Simulation summary

organosilicate glass (SiCOH) with one methyl group to each Si (modelled as Si22C22O33H66), one HCl molecule, at one cell's bottleneck, centred 1.44 Å from the nearest atom of the undisturbed glass, closest contact H to O 1.96 Å; transition-state theory on r2SCAN+rVV10 (remark: not checked against measurements; the glass is a bond-switching model; may hold only below about 10^5 Pa; a lower path may be missing; the top is approximate, as no saddle converged; uncertain by an order of magnitude or more; a real film may be far more permeable); log10 permeability coefficient (mol m⁻¹ s⁻¹ Pa⁻¹) for that cell at 25 °C, dilute gas: -16.3
amorphous hydrogenated carbon (a-C:H) containing 36 at.% hydrogen (C$_{96}$H$_{54}$ model), one N2 molecule, at one cell's bottleneck, in a ring of 17 C atoms, centred 1.58 Å from the nearest atom of the undisturbed glass, closest contact N to H 2.01 Å; transition-state theory on r2SCAN+rVV10 (remark: not checked against measurements; the glass is a bond-switching model; for the intact gas, which may also react with the glass; uncertain by an order of magnitude or more; a real film may be far more permeable); log10 permeability coefficient (mol m⁻¹ s⁻¹ Pa⁻¹) for that cell at 25 °C, dilute gas: -50.1; log10 permeability coefficient (mol m⁻¹ s⁻¹ Pa⁻¹) for that cell at 200 °C, dilute gas: -37.3; log10 permeability coefficient (mol m⁻¹ s⁻¹ Pa⁻¹) for that cell at 400 °C, dilute gas: -30.8
non-crystalline SiCN hydrogenated to 39 at.% H (cell formula Si$_{36}$N$_{22}$C$_{28}$H$_{54}$), one Kr atom; transition-state theory on rev-vdW-DF2 on r2SCAN+rVV10 geometries (remark: not checked against measurements; the glass is a bond-switching model; uncertain by an order of magnitude or more; a real film may be far more permeable); common logarithm of the infinite-dilution permeability in mol m⁻¹ s⁻¹ Pa⁻¹ at T = 25 °C (median of 5 supercells): -31.5; common logarithm of the infinite-dilution permeability in mol m⁻¹ s⁻¹ Pa⁻¹ at T = 200 °C (median of 5 supercells): -25.1; common logarithm of the infinite-dilution permeability in mol m⁻¹ s⁻¹ Pa⁻¹ at T = 400 °C (median of 5 supercells): -21.9
low-density SiO$_{2}$ glass, one CO2 molecule; transition-state theory on r2SCAN on r2SCAN+rVV10 geometries (remark: not checked against measurements; the glass is a bond-switching model; uncertain by an order of magnitude or more; a real film may be far more permeable; in some cells what the saddle joins is unconfirmed, or a lower path may be missing, or the top is approximate, as no saddle converged, or one of the path's saddles is unconfirmed, so the barrier may be too low); common logarithm of the infinite-dilution permeability in mol m⁻¹ s⁻¹ Pa⁻¹ at T = 200 °C (median of 5 supercells): -15.4; common logarithm of the infinite-dilution permeability in mol m⁻¹ s⁻¹ Pa⁻¹ at T = 400 °C (median of 5 supercells): -15.2; common logarithm of the infinite-dilution permeability in mol m⁻¹ s⁻¹ Pa⁻¹ at T = 900 °C (median of 5 supercells): -14.8
P-doped silica glass (PSG, atomic P/Si = 1/8, Si$_{32}$P$_{4}$O$_{74}$ supercell), one Kr atom, at one cell's bottleneck, centred 2.84 Å from the nearest atom of the undisturbed glass, closest contact Kr to O 3.00 Å; transition-state theory on r2SCAN+rVV10 (remark: not checked against measurements; the glass is a bond-switching model; bonds of the glass change; the gas only turns or shifts at the saddle; counted from a lower form of the glass; uncertain by an order of magnitude or more; a real film may be far more permeable); log10 permeability coefficient (mol m⁻¹ s⁻¹ Pa⁻¹) for that cell at 25 °C, dilute gas: -38.9; log10 permeability coefficient (mol m⁻¹ s⁻¹ Pa⁻¹) for that cell at 200 °C, dilute gas: -29.8; log10 permeability coefficient (mol m⁻¹ s⁻¹ Pa⁻¹) for that cell at 400 °C, dilute gas: -25.1; log10 permeability coefficient (mol m⁻¹ s⁻¹ Pa⁻¹) for that cell at 900 °C, dilute gas: -20.4
organosilicate glass (SiCOH) with one methyl group to three Si (modelled as Si30C10O55H30), one CH4 molecule; transition-state theory on rev-vdW-DF2 on r2SCAN+rVV10 geometries (remark: not checked against measurements; the glass is a bond-switching model; uncertain by an order of magnitude or more; a real film may be far more permeable; in some cells a lower path may be missing); common logarithm of the infinite-dilution permeability in mol m⁻¹ s⁻¹ Pa⁻¹ at T = 25 °C (median of 5 supercells): -27.0; common logarithm of the infinite-dilution permeability in mol m⁻¹ s⁻¹ Pa⁻¹ at T = 200 °C (median of 5 supercells): -22.4; common logarithm of the infinite-dilution permeability in mol m⁻¹ s⁻¹ Pa⁻¹ at T = 400 °C (median of 5 supercells): -19.9
amorphous silicon oxycarbide with 9% C and no H (modelled as Si42C10O64), one H2 molecule, at one cell's bottleneck, in a ring of 6 Si, 1 C and 5 O atoms, centred 1.72 Å from the nearest atom of the undisturbed glass, closest contact H to O 2.18 Å; transition-state theory on r2SCAN+rVV10 (remark: not checked against measurements; the glass is a bond-switching model; uncertain by an order of magnitude or more; a real film may be far more permeable); log10 permeability coefficient (mol m⁻¹ s⁻¹ Pa⁻¹) for that cell at 25 °C, dilute gas: -32.2; log10 permeability coefficient (mol m⁻¹ s⁻¹ Pa⁻¹) for that cell at 200 °C, dilute gas: -25.3; log10 permeability coefficient (mol m⁻¹ s⁻¹ Pa⁻¹) for that cell at 400 °C, dilute gas: -21.7; log10 permeability coefficient (mol m⁻¹ s⁻¹ Pa⁻¹) for that cell at 900 °C, dilute gas: -18.0
a-SiBCN (8 at.% H, Si$_{28}$B$_{24}$N$_{54}$C$_{8}$H$_{10}$ supercell), one NH3 molecule; transition-state theory on rev-vdW-DF2 on r2SCAN+rVV10 geometries (remark: not checked against measurements; the glass is a bond-switching model; may hold only below about 10^-8 Pa; for the intact gas, which may also react with the glass; uncertain by an order of magnitude or more; a real film may be far more permeable; in some cells the gas only turns or shifts at the saddle, or the barrier is only a lower bound for its path, or a lower path may be missing, or counted from a lower form of the glass); common logarithm of the infinite-dilution permeability in mol m⁻¹ s⁻¹ Pa⁻¹ at T = 25 °C (median of 5 supercells): -29.1
a-Si:H with C_H = 10 at.% (simulation cell: H$_{12}$Si$_{108}$), one CO2 molecule; transition-state theory on r2SCAN on r2SCAN+rVV10 geometries (remark: not checked against measurements; a learned potential made the glass; for the intact gas, which may also react with the glass; may be too low, as a cell with no path isn't counted; uncertain by an order of magnitude or more; a real film may be far more permeable); log10 of the permeability in mol/(m s Pa) (dilute gas, 25 °C, median from one cell): -46.8; log10 of the permeability in mol/(m s Pa) (dilute gas, 200 °C, median from one cell): -35.4; log10 of the permeability in mol/(m s Pa) (dilute gas, 400 °C, median from one cell): -29.5
organosilicate glass (SiCOH) with CH2 as a quarter of its bridges (modelled as Si32C16O48H32), one NH3 molecule, at one cell's bottleneck, centred 1.67 Å from the nearest atom of the undisturbed glass, closest contact H to O 2.08 Å; transition-state theory on r2SCAN+rVV10 (remark: not checked against measurements; the glass is a bond-switching model; may hold only below about 10^4 Pa; uncertain by an order of magnitude or more; a real film may be far more permeable); log10 permeability coefficient (mol m⁻¹ s⁻¹ Pa⁻¹) for that cell at 25 °C, dilute gas: -16.4
organosilicate glass (SiCOH) with two methyl groups to three Si (modelled as Si27C18O45H54), one HCl molecule; transition-state theory on PBE0-D3(BJ) on r2SCAN+rVV10 geometries (remark: not checked against measurements; the glass is a bond-switching model; may hold only below about 10^5 Pa; uncertain by an order of magnitude or more; a real film may be far more permeable; in some cells one of the path's saddles is unconfirmed, so the barrier may be too low, or a lower path may be missing, or the top is approximate, as no saddle converged, or what the saddle joins is unconfirmed); common logarithm of the infinite-dilution permeability in mol m⁻¹ s⁻¹ Pa⁻¹ at T = 25 °C (median of 5 supercells): -16.2
amorphous SiN:H containing 20 at.% hydrogen (modeled as Si$_{44}$N$_{62}$H$_{26}$), one CH4 molecule; transition-state theory on r2SCAN+rVV10 (remark: not checked against measurements; the glass is a bond-switching model; uncertain by an order of magnitude or more; a real film may be far more permeable); common logarithm of the infinite-dilution permeability in mol m⁻¹ s⁻¹ Pa⁻¹ at T = 25 °C (median of 5 supercells): -82.2; common logarithm of the infinite-dilution permeability in mol m⁻¹ s⁻¹ Pa⁻¹ at T = 200 °C (median of 5 supercells): -57.7; common logarithm of the infinite-dilution permeability in mol m⁻¹ s⁻¹ Pa⁻¹ at T = 400 °C (median of 5 supercells): -45.3
non-crystalline SiCN hydrogenated to 21 at.% H (cell formula Si$_{46}$N$_{32}$C$_{26}$H$_{28}$), one CH4 molecule; transition-state theory on PBE0-D3(BJ) on r2SCAN+rVV10 geometries (remark: not checked against measurements; the glass is a bond-switching model; for the intact gas, which may also react with the glass; uncertain by an order of magnitude or more; a real film may be far more permeable); common logarithm of the infinite-dilution permeability in mol m⁻¹ s⁻¹ Pa⁻¹ at T = 25 °C (median of 5 supercells): -62.6; common logarithm of the infinite-dilution permeability in mol m⁻¹ s⁻¹ Pa⁻¹ at T = 200 °C (median of 5 supercells): -45.3; common logarithm of the infinite-dilution permeability in mol m⁻¹ s⁻¹ Pa⁻¹ at T = 400 °C (median of 5 supercells): -36.5
sp²-bonded amorphous BN, one Xe atom, at one cell's bottleneck, in a ring of 8 B and 8 N atoms, centred 2.3 Å from the nearest atom of the undisturbed glass, closest contact Xe to B 2.69 Å; transition-state theory on r2SCAN+rVV10 (remark: not checked against measurements; the glass is a bond-switching model; uncertain by an order of magnitude or more; a real film may be far more permeable); log10 permeability coefficient (mol m⁻¹ s⁻¹ Pa⁻¹) for that cell at 25 °C, dilute gas: -88.2; log10 permeability coefficient (mol m⁻¹ s⁻¹ Pa⁻¹) for that cell at 200 °C, dilute gas: -61.1; log10 permeability coefficient (mol m⁻¹ s⁻¹ Pa⁻¹) for that cell at 400 °C, dilute gas: -47.3
a-SiOCN (11 at.% H, Si$_{40}$O$_{40}$N$_{18}$C$_{10}$H$_{14}$ supercell), one HF molecule; transition-state theory on rev-vdW-DF2 on r2SCAN+rVV10 geometries (remark: not checked against measurements; the glass is a bond-switching model; for the intact gas, which may also react with the glass; uncertain by an order of magnitude or more; a real film may be far more permeable; in some cells one of the path's saddles is unconfirmed, so the barrier may be too low, or the gas only turns or shifts at the saddle); common logarithm of the infinite-dilution permeability in mol m⁻¹ s⁻¹ Pa⁻¹ at T = 200 °C (median of 5 supercells): -13.0; common logarithm of the infinite-dilution permeability in mol m⁻¹ s⁻¹ Pa⁻¹ at T = 400 °C (median of 5 supercells): -13.1
vitreous Al$_{2}$SiO$_{5}$, one H2 molecule; transition-state theory on r2SCAN on r2SCAN+rVV10 geometries (remark: not checked against measurements; a learned potential made the glass; uncertain by an order of magnitude or more; a real film may be far more permeable); common logarithm of the infinite-dilution permeability in mol m⁻¹ s⁻¹ Pa⁻¹ at T = 25 °C (median of 5 supercells): -38.8; common logarithm of the infinite-dilution permeability in mol m⁻¹ s⁻¹ Pa⁻¹ at T = 200 °C (median of 5 supercells): -29.4; common logarithm of the infinite-dilution permeability in mol m⁻¹ s⁻¹ Pa⁻¹ at T = 400 °C (median of 5 supercells): -24.6; common logarithm of the infinite-dilution permeability in mol m⁻¹ s⁻¹ Pa⁻¹ at T = 900 °C (median of 5 supercells): -19.7